ZnO (hexagonal, P63mc) with 6.25% As occupancy on the Zn site (2.6×10²¹ cm⁻³), periodic array of neutral dopants, at the undoped r2SCAN lattice, site symmetry m, no spin-orbit coupling by r²SCAN (remark: the same calculation in HSE06 missed its lab check) → calculated bandgap shift of the undoped host with the same number of added electrons and a uniform compensating background -0.057 eV, upward shift of the absorption onset energy (pristine host, same electron density, uniform neutralising background) 1.958 eV, electron optical mass in the jellium-doped pure host at equal carrier density 0.583 m₀, unscreened Drude plasma energy with the dopants replaced by jellium at the same free-electron density 2.50 eV